DFT results

Formula, Symmetry, Method, Absorption of a small sphere in water (400 to 700 nm) [μm²/μm³], Absorption of a small sphere in water (700 to 1350 nm) [μm²/μm³]
LiCu2Si, Fm-3m, r2SCAN, 24, 1.9
SrCaSn, P63/mmc, r2SCAN, 17, 2.5
BaPd3P2, C2/m, r2SCAN, 24, 6.9
PdCu2Zn5, I4/mmm, r2SCAN, 23, 1.5